Simulation summary

Task: estimate the r²SCAN result for an In atom (bonded to 5 O; to 6 O without the defect; 2.51 Å from the defect) at interstitial H (charge -1; as a hydroxyl; nearest metals Ga at 2.2 Å, In at 2.5 Å, Zn at 2.6 Å, Ga at 2.7 Å and Ga at 2.8 Å) in amorphous InGaZnO4 (cooled at 3 K/ps) (remark: not checked against measurements; a learned potential made the glass; it may ionize in a larger cell; metals trap two of the electrons, and in HSE06 such forms are almost never as stable as charge +1; includes a lasting rearrangement of the glass; without the cell's charged background, about 0.2 eV higher per unit of positive charge; with the core hole its sign may differ).
Answer: initial-state contribution to the In 1s binding energy shift from the average over In atoms in the defect-free film -0.15 eV and In 1s BE shift (initial state only, same atom, defective minus pristine) 0.11 eV

Task: estimate the optB88-vdW//rev-vdW-DF2 result for the elementary step BH2* + * → BH* + H* on Ru(0001) (remark: the same calculation in rev-vdW-DF2 missed its lab check).
Answer: activation energy from the adsorbed reactant 0.14 eV

Task: estimate the HSE06 ΔSCF on r2SCAN+rVV10 geometries result for an F atom (in C4F5; bonded to C; F-C 1.32 Å; one of 4 alike) of reacted hexafluorobutadiene (split into C4F5 (on Si) and F (on Si)) on Si(100)-(2×1):H,OH with one of each on every dimer and all OH along the same edge of the row (at a coverage of 0.85/nm²) (remark: its lab check passed, but had no case like this; other products may be lower).
Answer: binding energy Eb of the fluorine 1s level with respect to the vacuum level of the surface without adsorbates (calibrated to one measured line) 692.98 eV

Task: estimate the r2SCAN+rVV10 result for a slab model of the antipolar orthorhombic Pbca HfO2 (210) surface (free-standing, 12 cation layers) (indexed with a = 10.0 Å, b = 5.2 Å, c = 5.0 Å, no adsorbates) (remark: not checked against measurements).
Answer: surface stress along the 5.04 Å cell edge (tensile positive) -2.85 N/m, in-plane surface stress normal to the 5.04 Å lattice vector (positive = tensile) 0.82 N/m and absolute shear surface stress along the 5.04 Å lattice vector 0.00 N/m

Q: What does PBEsol give for a 2-atom silver nucleus on the clean AlN(10-10) surface (most stable cluster geometry obtained, surface reaction not included) (remark: the same calculation in r2SCAN+rVV10 missed its lab check)?
A: The −E_form per atom of the adsorbed cluster, relative to isolated adatoms (positive = stable) is 0.69 eV, the dissociation energy for loss of one atom as an isolated adatom is 1.38 eV, the per-atom energy with the bulk metal as zero is 0.82 eV and the average energy per atom needed to remove all atoms of the cluster from the surface to vacuum as free atoms is 2.27 eV.

Q: What does ωB97M-V/SMD//B3LYP-D4 give for the aqueous oxidation of the Si-H bond of Si(OSiH3)2(SiH3)-H (a cluster model of silicon's native oxide) by HO2⁻ (with 3 extra water molecules treated explicitly, 1 mol L⁻¹ etchant, oxidation via a multistep mechanism) (remark: this method missed its lab check; the change with temperature is unreliable)?
A: The overall free-energy barrier ΔG‡ (80 °C, largest climb from the reactants or any earlier minimum) is 59.5 kJ mol⁻¹ and the lg(k/s⁻¹) per bond from Eyring theory at 80 °C and c(etchant) = 1 mol/L is 4.1.

Q: What does r2SCAN+rVV10 give for hydroxylated anatase TiO2(001) with 4.7 terminal OH/nm² after adsorption of 1.6 HF/nm² (surface unit cell of 1.28 nm²) (remark: a rebuilt layer, which a real surface needn't reach; from a provisional projection)?
A: The pre-modification mean ICOHP of the back bonds to O that survive, at surface Ti that becomes bonded to 1 added F is -4.98 eV and the average Ti-O back-bond ICOHP after surface modification (unbroken bonds, surface Ti with 1 added F) is -4.59 eV.

Q: What does PBE0-D3(BJ) give for the gas-phase reaction SiI4 → SiI2 + I2 (remark: not checked against measurements)?
A: The ΔH_rxn at 298 K is 285.4 kJ mol⁻¹ and the reaction entropy at 298 K and 1 bar is 179 J/(mol K).

Task: estimate the transition-state theory on rev-vdW-DF2//r2SCAN+rVV10 result for the reaction O-SiHCl2* + H2O + H2O → O-SiHCl(OH)* + HCl + H2O (co-reactant's ligand exchange; following O-H* + SiHCl3 → O-SiHCl2* + HCl; the grafted Si is bonded to one O of the surface) on OH-terminated α-cristobalite SiO2(101), 4.9 single SiOH/nm² (surface cell area 1.63 nm²) (remark: r2SCAN+rVV10 missed its lab check on barriers; a higher saddle may lie on the way; the products lie above the transition state).
Answer: log10 of the rate constant in s⁻¹ from the adsorbed state at 100 °C 4.5, log10 of the rate constant in s⁻¹ from the adsorbed state at 200 °C 6.1, log10 of the rate constant in s⁻¹ from the adsorbed state at 300 °C 7.0 and log10 of the rate constant in s⁻¹ from the adsorbed state at 400 °C 7.7

Task: estimate the transition-state theory on ωB97M-V//PBE0-D3(BJ) result for the gas-phase reaction ZnMe(OEt) → ZnHMe + MeCHO (remark: not checked against measurements).
Answer: log10[k∞(200 °C)/s⁻¹] -2.9, log10[k∞(300 °C)/s⁻¹] 0.0 and log10[k∞(400 °C)/s⁻¹] 2.0

Q: What does a collision-limit estimate on CCSD(T)//PBE0-D3(BJ) with Lindemann falloff give for the gas-phase reaction CH2CHI → CH2CH + I (remark: not checked against measurements)?
A: The log10 of an upper bound on the rate constant in s⁻¹ at 300 °C, in 100 Pa of N2 is -10.3.

Q: What does PBEsol on rescaled r2SCAN geometries give for a freestanding 1.23-nm-thick (100)-oriented thin film of silver in Fm-3m, cubic (6-monolayer film, J ∥ [001], 300 K) (remark: not checked against measurements)?
A: The conductance per unit width in the ballistic limit (Fermi energy shifted by -0.2 eV) is 12.5 G₀/nm, the conductance per unit width in the ballistic limit (Fermi energy shifted by -0.1 eV) is 12.6 G₀/nm, the conductance per unit width in the ballistic limit (Fermi energy shifted by +0.1 eV) is 13.0 G₀/nm and the conductance per unit width in the ballistic limit (Fermi energy shifted by +0.2 eV) is 13.3 G₀/nm.